DFT results

Task: estimate the transition-state theory on optB88-vdW//r²SCAN+rVV10 (no better than guessing on published processes) result for the initial uptake of isopropoxodimethylaluminium with no inhibitor on clean Mo(110) vs. amorphous SiO2 with 4.1 OH/nm² (precursor at 10 Pa) (remark: r2SCAN+rVV10 missed its lab check on sticking probabilities; first steps on ideal surfaces, not a film's selectivity; one patch of a glass that a learned potential made; the reference surface relaxed to a lower form; the slab has a lower form; this approach missed its lab check on selectivity; uptake on Mo(110) may be too high; uptake on SiO2 may be too high).
Answer: log10 of the Mo(110)/SiO2 uptake rate ratio at 150 °C 0.0, log10 of the Mo(110)/SiO2 uptake rate ratio at 250 °C 0.0 and log10 of the Mo(110)/SiO2 uptake rate ratio at 350 °C 0.0